Computed values

crystal	space group	case	measured	theory	remark	result
Cr$_{2}$Mn$_{3}$Ta	Cmmm, #65	-	-	DFT-PBEsol	doubtful	largest atomic spin magnetic moment 0.373 μ_B
Zn3Se2Te	Cc	(010) surface, 18.4 Å film	-	DFT (r2SCAN)	-	surface formation energy 0.35 J m⁻²
ZnIrY	Cmcm, #63	Pd$_{\mathrm{Ir}}$, substitution level 1/12	-	r²SCAN+rVV10	-	near-Fermi-level density of states (DOS, window half-width ≈ 0.4 eV) 0.455 states/eV per atom
MnBi2S4	C2/m	neutral Bi vacancy (7-fold site), 28-atom cell	-	r²SCAN+rVV10	not the ground state	net μ$_{spin}$ per cell 17 μ_B; largest atomic spin magnetic moment 4.424 μ_B
Ga5AlP2As4	Pmm2	Ge substituting for Ga (site 4 of 5), 1 in 10	-	DFT (r2SCAN)	-	substitution energy 1.80 eV
Ag$_{2}$SiS$_{3}$	P2$_{1}$/c, #14	-	-	DD-RSH-CAM	-	theoretical largest E$_{g}$ near the Fermi energy 3.132 eV; theoretical energy gap between occupied and unoccupied states 3.132 eV
Sn$_{2}$VSe$_{6}$	P-31m, #162	-	-	rev-vdW-DF2	-	volume per atom 24.3 Å³ per atom
Al$_{3}$In$_{4}$P$_{5}$Sb$_{2}$	Cm, #8	-	-	DFT-PBEsol	-	theoretical largest E$_{g}$ near the Fermi energy 0.489 eV; theoretical energy gap between occupied and unoccupied states 0.489 eV
Al$_{3}$Co$_{3}$NbTa	P4mm, #99	-	-	DFT (r2SCAN)	-	lattice parameter a 3.854 Å; c 7.581 Å
Mo$_{2}$La$_{2}$C$_{3}$	C2/m, #12	-	-	DFT (r2SCAN)	-	minimum nearest-neighbour distance 2.054 Å
trigonal InNa$_{3}$Cl$_{6}$	-	Te$_{\mathrm{Cl}}$, substitution level 1/24	-	HISS	doubtful	theoretical largest E$_{g}$ near the Fermi energy 1.974 eV
L12 Pt3Sn	Pm-3m	(111) surface, 9.3 Å film	-	r²SCAN+SOC	-	vacuum work function 5.14 eV
InY$_{3}$S	Cmcm, #63	-	-	hybrid DFT (HSE06)	-	near-Fermi-level density of states (DOS, window half-width ≈ 0.2 eV) 0.636 states/eV per atom
AlSi2O6	C222	-	-	DFT-PBEsol	-	near-Fermi-level density of states (DOS, window half-width ≈ 0.4 eV) 0.604 states/eV per atom
Ti$_{6}$Rb$_{2}$O$_{13}$	C2/m, #12	V$_{\mathrm{O}}^{0}$ (site 3 of 7), supercell of 42 atoms	-	DFT (r2SCAN)	-	mean radial displacement of the defect's first coordination shell (positive outward) 0.186 Å; largest displacement magnitude among host-lattice atoms 0.198 Å
Al$_{6}$Co$_{5}$Pt	Cmmm, #65	-	-	DFT (r2SCAN)	-	near-Fermi-level density of states (DOS, window half-width ≈ 0.4 eV) 0.370 states/eV per atom; spin polarization P close to the Fermi level 44.14 %; largest atomic spin magnetic moment 0.690 μ_B
AlZnMg$_{6}$	P-6m2, #187	V$_{\mathrm{Zn}}^{0}$, supercell of 48 atoms	-	hybrid DFT (HSE06)	-	near-Fermi-level density of states (DOS, window half-width ≈ 0.4 eV) 0.322 states/eV per atom
ringwoodite (Mg$_{2}$SiO$_{4}$)	-	-	Mg2SiO4 (forsterite): refractive index 1.67 (at 589 nm, single value for birefringent crystal)	HSE06+BSE	-	E$_{b}$^exc of the direct-exciton ground state 0.624 eV; 589 nm refractive index with excitonic contributions included 1.742
GeSi$_{2}$C$_{2}$Sn	P6$_{3}$mc, #186	-	-	DFT-PBEsol	-	near-Fermi-level density of states (DOS, window half-width ≈ 0.4 eV) 0.163 states/eV per atom
Te2As2S	P-1	sheet, 1 layer	-	HSE06+D3(BJ)	-	theoretical band gap 0.71 eV
PbAgCs$_{2}$Br$_{3}$Cl$_{3}$	Fmm2, #42	-	-	vdW-DF3-opt1	-	near-Fermi-level density of states (DOS, window half-width ≈ 0.4 eV) 0.167 states/eV per atom
W$_{4}$Ti	I4/m, #87	(110) face, thickness t = 5.0 Å	-	hybrid DFT (HSE06)	-	near-Fermi-level density of states (DOS, window half-width ≈ 0.2 eV) 0.676 states/eV per atom
AgSbS$_{2}$	Pnma, #62	(100) face, thickness t = 12.3 Å	-	hybrid DFT (HSE06)	-	average distance from each atom to its closest neighbor 2.501 Å; extent of the slab's atomic coordinates along the surface normal 10.76 Å; minimum nearest-neighbour distance 2.402 Å
IrSbP	P2$_{1}$/c, #14	(010) face, thickness t = 6.2 Å	-	TM	-	IP 5.04 eV
Co$_{2}$CaBP	I4mm, #107	Mn$_{\mathrm{Co}}$, substitution level 1/10	-	PBEsol+DMFT	-	largest long-lived d-shell local moment in the paramagnetic state 0.391 μ_B; maximum equal-time d-shell moment 1.903 μ_B
In$_{7}$Ni$_{3}$	Im-3m, #229	V$_{\mathrm{In}}^{0}$ (4-fold site), 40-atom cell, Ni-rich growth conditions	-	hybrid DFT (HSE06)	doubtful: it includes the strain energy of another functional's geometry	formation energy 1.86 eV
Ru$_{2}$PbO$_{6}$	P-31m, #162	-	-	DFT-PBEsol	without LO-TO splitting	highest-frequency Γ mode without LO–TO splitting 615 cm⁻¹
Ni$_{6}$Pt$_{4}$YLa	Immm, #71	-	-	hybrid DFT (HSE06)	doubtful: the run may have ended in a false, metastable or unconverged electronic or spin state	magnetic moment 0.39 μ_B/atom
Hf4C3S	P63/mmc	neutral C-on-S antisite, 48-atom cell, from the pure elements	-	DFT (r2SCAN)	-	formation energy 2.36 eV
Cs$_{2}$GeF$_{2}$Cl$_{4}$	I4/mmm, #139	-	-	r²SCAN+SOC	doubtful	harmonic average of the effective mass of holes over crystal directions 1.968 m₀
Al$_{2}$CuO$_{4}$	Fd-3m, #227	Nb$_{\mathrm{Al}}$, substitution level 1/8	-	AM05	-	near-Fermi-level density of states (DOS, window half-width ≈ 0.4 eV) 0.497 states/eV per atom; spin polarization P close to the Fermi level -48.99 %; net μ$_{spin}$ per cell 1.968 μ_B; largest atomic spin magnetic moment 0.406 μ_B
ZnSe	R3m, #160	(11-20) face, thickness t = 8.0 Å	-	DFT (r2SCAN)	-	average distance from each atom to its closest neighbor 2.394 Å; extent of the slab's atomic coordinates along the surface normal 6.406 Å; minimum nearest-neighbour distance 2.371 Å